We ran ωB97M-V/SMD//B3LYP-D4 on the Si-Si cleavage step of SiGe etching by aqueous HF (modeled with the SiF3-Si(SiH3)2GeH3 cluster) (plus 3 explicit H2O, etchant conc. 1 M, proceeding associatively) (remark: this method missed its lab check; B3LYP-D4 and ωB97M-V disagree, so the saddle may be misplaced) and found that its gas-phase electronic contribution to the activation free energy at 25 °C is 180.1 kJ mol⁻¹, its solvation contribution to the Gibbs free energy of activation (implicit solvent, 25 °C) is -164.5 kJ mol⁻¹, its zero-point energy contribution to the Gibbs free energy of activation at 25 °C is 12.7 kJ mol⁻¹, its thermal enthalpy component of the free energy barrier at 25 °C is -4.5 kJ mol⁻¹ and its contribution of the entropy of activation to ΔG‡ at 25 °C (−TΔS‡) is 63.6 kJ mol⁻¹. When the reaction O-Hf(C5H5)(NMe2)2* + N2H4 → O-Hf(C5H5)(NMe2)(NHNH2)* + HNMe2 (co-reactant's ligand exchange; following O-H* + HfCp(NMe2)3 → O-Hf(C5H5)(NMe2)2* + HNMe2; the grafted Hf is bonded to one O of the surface) on SiO2(101) surface (α-cristobalite) bearing 4.9 OH/nm² as single silanols (surface cell area 1.63 nm²) is calculated with ωB97M-V//r2SCAN+rVV10 (remark: not checked against measurements), the ΔE_ads before reaction (negative if bound) is -0.82 eV, the reaction energy with both reactants and products at infinite separation is -0.41 eV, the energy of reaction from isolated reactants to adsorbed products, before any product desorbs is -0.61 eV and the desorption energy of the volatile product is 0.20 eV. We ran harmonic transition-state theory on rev-vdW-DF2 on the reaction NH3* + F* → NH2* + HF* on Al-terminated Ni2Al3(10-11) (remark: this method missed its lab check on barriers; a lower minimum lies just before the saddle) and found that its log10 of the forward rate constant in s⁻¹ at 200 °C, per site at unit coverages is -3.1, its log10 of the forward rate constant in s⁻¹ at 300 °C, per site at unit coverages is -0.4 and its log10 of the forward rate constant in s⁻¹ at 400 °C, per site at unit coverages is 1.4. When non-ferroelectric orthorhombic Hf0.5Zr0.5O2 with Pbcn symmetry (on a (011) polar-phase template at +3% epitaxial strain, in its own energetically favored orientation, one Hf16Zr16O64 quasirandom configuration) is calculated with DFT-PBEsol (remark: not checked against measurements), the min(apc, bpc, cpc) is 4.824 Å, the middle pseudocubic lattice parameter is 5.400 Å and the maximum pseudocubic lattice parameter is 5.663 Å. We ran DFT-HSE06 on Co on La's site in hexagonal La2O3 in P-3m1 (charge 0, spin 2, about Cs symmetry, nucleus: La with 7 O at 2.36 to 2.73 Å, 3.9 Å from the atom with the most spin, mean of 2 alike) and found that its Voronoi spin population of the atom is 0.004 electrons, its PAW-sphere p spin population of the atom is 0.001 electrons, its d-orbital spin population in the atom's PAW sphere is 0.001 electrons and its Nf↑ − Nf↓ in the atom's PAW sphere is 0.001 electrons. We ran binary-encounter-Bethe (BEB) theory on Hartree-Fock orbitals with an ωB97M-V threshold on gaseous VCl3(NiPr2) (name: trichloro(diisopropylamido)vanadium) (remark: not checked against measurements; its ionization threshold is unsure) and found that its maximum total EI cross section is 28.5 Å² and its peak position of the electron-impact ionization cross section is 76 eV. We ran DFT-HSE06 on As-vacancy defect near the interface between Al2O3 and In0.5Ga0.5As(110) (0.6 Å into the In0.5Ga0.5As from interface 1, the upper (110) face of In0.5Ga0.5As against Al2O3, at a site bonded to 1 Al + 2 Ga + 1 In) (remark: one site in one model; a metastable level; includes a wider rearrangement of the stack; not converged with the cell's size; this method missed its lab check) and found that its thermodynamic charge transition level ε(0/-1) referenced to the In0.5Ga0.5As valence band maximum is 0.18 eV, its thermodynamic transition level (0/-1), energy below the conduction band edge of In0.5Ga0.5As is 0.34 eV, its Fermi level above the amorphous Al2O3 VBM at which charge states 0 and -1 have equal formation energy is 4.28 eV and its thermodynamic transition level (0/-1), energy below the conduction band minimum of amorphous Al2O3 is 1.15 eV. We ran DFT-r2SCAN on Pd migration by the vacancy mechanism in NbSi2 in P6222 (on Si's site, paired with a vacancy of Si) (remark: this method missed its lab check) and found that its activation energy of diffusion at a fixed vacancy concentration is 0.64 eV. When a Ge atom occupying an Al lattice site paired with a C atom occupying an O lattice site in alpha-aluminium oxide in R-3c (charge 0, spin 1/2, about C1 symmetry, nucleus: O with 4 Al at 1.86 to 1.99 Å, 2.74 Å from the atom with the most spin, mean of 2 alike) is calculated with r2SCAN on HSE06 geometries, the ¹⁷O quadrupole coupling constant is 2.22 MHz and the Voronoi spin population of the atom is 0.042 electrons. We ran HSE06 on r2SCAN geometries on an O atom (bonded to 1 In and 2 Ga; to 3 In and 1 Ga without the defect; 3.45 Å from the defect) at an O vacancy holding two H (charge 0; as two H on metals; the missing O was bonded to 2 In and 2 Ga; nearest metals Ga at 1.6 Å, Ga at 1.9 Å, In at 2.9 Å, In at 3.4 Å and In at 3.5 Å) in non-crystalline In–Ga–Zn oxide with [In]:[Ga]:[Zn] = 3:2:1 (remark: such values missed their lab check; a learned potential made the glass; includes a lasting rearrangement of the glass) and found that its electric quadrupole coupling constant C_Q of the O-17 nucleus is 4.42 MHz. When the reaction Ti(N(CH3)2)3(Cp)* → Ti(CH3NCH2)(N(CH3)2)2(Cp)* + H* on Si/Ti-terminated C54-TiSi2(131) (axes a < b < c) is calculated with r2SCAN+rVV10//rev-vdW-DF2 (remark: this method puts whole depositions too far uphill; an adsorbate's ring lies on the surface, and has nearly left its metal; a bond is so stretched that an adsorbate may be little more than its pieces), the reaction energy E_rxn, non-interacting separate adsorbates is -0.50 eV. When CH3F* on Co/Si-terminated CoSi2(110) is calculated with rev-vdW-DF2, the change in zero-point energy upon adsorption is 0.03 eV, the net atoms-in-molecules (AIM) charge of the adsorbate is -0.03 e, the ΔWF on adsorption, 1.21 nm² per adsorbate is -0.50 eV and the harmonic ν_max of the adsorbate is 3057 cm-1.